orthorhombic FeNi2Rh3 (Cmmm, #65) by r2SCAN meta-GGA → mean Bader charge (Fe) 0.67 e, mean Bader charge (Ni) 0.16 e, mean Bader charge (Rh) -0.33 e
La2Cu3 (Cmcm) by r2SCAN meta-GGA → mean Bader charge (La) 1.24 e, mean Bader charge (Cu) -0.83 e
orthorhombic LaFe4Si (Cmmm, #65) by r2SCAN meta-GGA → mean Bader charge (La) 1.36 e, mean Bader charge (Fe) -0.15 e, mean Bader charge (Si) -0.78 e
BaCa3S4 (P63/mmc) by r2SCAN+rVV10 → mean Bader charge (Ba) 1.41 e, mean Bader charge (Ca) 1.52 e, mean Bader charge (S) -1.49 e
Sc2Ir5GaB2 (P4/mbm) by r2SCAN meta-GGA → mean Bader charge (Sc) 1.68 e, mean Bader charge (Ir) -0.84 e, mean Bader charge (Ga) 0.68 e, mean Bader charge (B) 0.08 e
Ba2Bi3 (P4/mbm) by r2SCAN+rVV10 → mean Bader charge (Ba) 1.24 e, mean Bader charge (Bi) -0.83 e
triclinic C14H7N4O12Rb (P-1, #2) by r2SCAN+rVV10 → mean Bader charge (Rb) 0.91 e, mean Bader charge (C) 0.35 e, mean Bader charge (O) -0.74 e, mean Bader charge (N) 0.38 e, mean Bader charge (H) 0.23 e
monoclinic LiTlSrBr4 (P2_1/m, #11) by r2SCAN+rVV10 → mean Bader charge (Li) 0.88 e, mean Bader charge (Tl) 0.72 e, mean Bader charge (Sr) 1.60 e, mean Bader charge (Br) -0.80 e
monoclinic Na2LiY3Se6 (C2/m, #12) by r2SCAN+rVV10 → mean Bader charge (Na) 0.86 e, mean Bader charge (Li) 0.92 e, mean Bader charge (Y) 1.97 e, mean Bader charge (Se) -1.42 e
monoclinic La4AuAl (P2_1/m, #11) by r2SCAN meta-GGA → mean Bader charge (La) 0.88 e, mean Bader charge (Au) -1.91 e, mean Bader charge (Al) -1.62 e
tetragonal Fr3Sn2Br7 (I4/mmm, #139) by r2SCAN+rVV10 → mean Bader charge (Fr) 0.87 e, mean Bader charge (Sn) 1.17 e, mean Bader charge (Br) -0.71 e
orthorhombic LaPd8Bi2 (Immm, #71) by r2SCAN meta-GGA → mean Bader charge (La) 1.62 e, mean Bader charge (Pd) -0.33 e, mean Bader charge (Bi) 0.52 e
rhombohedral YCmO4 (R-3m, #166) by r2SCAN meta-GGA → mean Bader charge (Y) 2.28 e, mean Bader charge (Cm) 2.40 e, mean Bader charge (O) -1.17 e
trigonal Ca3Pd4Bi2As2 (P-3m1, #164) by r2SCAN meta-GGA → mean Bader charge (Ca) 1.40 e, mean Bader charge (Pd) -0.69 e, mean Bader charge (Bi) 0.16 e, mean Bader charge (As) -0.88 e
tetragonal EuRh2Si2 (I4/mmm, #139) by r2SCAN meta-GGA → mean Bader charge (Eu) 1.40 e, mean Bader charge (Rh) -0.98 e, mean Bader charge (Si) 0.28 e
tetragonal ZrW4Mo5 (P4/mmm, #123) by r2SCAN meta-GGA → mean Bader charge (Zr) 1.11 e, mean Bader charge (W) -0.08 e, mean Bader charge (Mo) -0.16 e